Formula, Symmetry, Theory, Mean electron effective mass [electron masses]
Cs2InP, "Amm2, #38", r2SCAN+rVV10, 1.00
BaBi3Na3Sr2, "Amm2, #38", r2SCAN+rVV10, 0.11
Ba3Sr5Ti8O24, P4/mmm, r2SCAN, 0.71
C2O6Ti, "P2_1/c, #14", r2SCAN, 1.00
Cs2Ag2UTe4, C2/m, r2SCAN+rVV10, 3.50
CaF6Ge, "Fm-3m, #225", r2SCAN, 0.69
LiNa3Pa2Te6, "C2/m, #12", r2SCAN+rVV10, 9.80
ClCsHI, "Pm, #6", r2SCAN+rVV10, 0.50
CoCsSe3Y, "Cmcm, #63", r2SCAN+rVV10, 3.00
In2Ga3As3S3, Pmm2, r2SCAN+rVV10, 0.14
Cu2MgSe3SiTe, "Cm, #8", r2SCAN, 0.18
Tl2Ac2NpS6, C2/m, r2SCAN+rVV10, 9.80
Hf2O12P3Rb, "R-3c, #167", r2SCAN, 3.40
GdYV2O8, I-4m2, r2SCAN, 1.20
Na2O3Pd, "C2/m, #12", r2SCAN, 1.70
CsMnS3Ti, "P-1, #2", r2SCAN, 1.40
Tl3Pm2AcTe6, C2/m, r2SCAN+rVV10, 0.59
BaGe2O7Zr, "C2, #5", r2SCAN, 0.52
C4H8MgN2O8S, P-1, r2SCAN+rVV10, 32.00
ordered spinel Li2Mn3NiO8, -, r2SCAN+U, 1.40
CrVW2O8, Cmmm, r2SCAN+U, 1.40
Ba6Bi2NSb, "P2_1/c, #14", r2SCAN+rVV10, 0.23
Sr2ZnO2Br2, I4/mmm, r2SCAN+rVV10, 0.39
RbNaAg2Br4, I222, r2SCAN+rVV10, 0.53
CuNa2S3Sb, "P2_1/c, #14", r2SCAN, 0.35
AgO6SbTe, "P-31c, #163", r2SCAN, 0.35
CsCaIBr2, I4/mcm, r2SCAN+rVV10, 1.00
C11H12O7S, P21/m, r2SCAN+rVV10, 2.30
Br2GeSmY, "P3m1, #156", r2SCAN+rVV10, 0.31
O2SScY, "P4mm, #99", r2SCAN, 0.92
BiLiS4U, "Imma, #74", r2SCAN+rVV10, 5.70
CsFeSe3Zr, "P2_1/m, #11", r2SCAN+rVV10, 1.00